Computed values

AlMe2(OiPr) adsorbed on Si(100)-(2×1), with one Cl on each dimer atom, coverage 0.85 per nm², intact / r²SCAN+rVV10 (remark: at best metastable, as a reacted form is lower in r2SCAN+rVV10) / min. nonbonded d(Al···Cl), Al in adsorbate, Cl in surface: 3.17 Å